Y2V3O9 [P21]
functional: r²SCAN+U
conduction-band effective mass along c: 3.1 m_0
electron effective mass along b: 27 m_0

CaAgCuF6 [P-1]
functional: r²SCAN+U
shortest Cu–F distance: 1.89 Å
shortest Ag–F distance: 2.06 Å
shortest Ca–F distance: 2.23 Å

ordered ScGa1.5Al1.5 [Pmmm]
functional: r2SCAN
average Bader volume of Sc: 11.3 Å^3
average Bader volume of Ga: 20.8 Å^3
average Bader volume of Al: 16.4 Å^3

SrMnAsO6 [P312]
functional: r²SCAN+U
density of states at the Fermi energy: 0.20 per eV per atom